First-principles data

According to r²SCAN+rVV10 with HSE06 band edges, a Se-site vacancy (V<sub>Se</sub>) in Te<sub>3</sub>SeO<sub>8</sub> in P-1, #2 (in the growth that favours it most) (remark: further charges may be stable; From another starting structure this defect rearranged the whole cell, so a lower form exists, its energies are upper limits, and its levels may be wrong) has a defect formation energy of the +1 charge state for E<sub>F</sub> at the valence band edge of 3.07 eV, a defect formation energy of the 0 charge state for E<sub>F</sub> at the valence band edge of 3.72 eV, a defect formation energy of the -1 charge state for E<sub>F</sub> at the valence band edge of 5.41 eV, a defect formation energy of the -2 charge state for E<sub>F</sub> at the valence band edge of 6.97 eV and a defect formation energy of the -4 charge state for E<sub>F</sub> at the valence band edge of 10.56 eV. At the r²SCAN level, Be<sub>i</sub> diffusion in diamond-cubic Ge (doubly positive) shows an energy barrier for migration in three dimensions of 0.13 eV.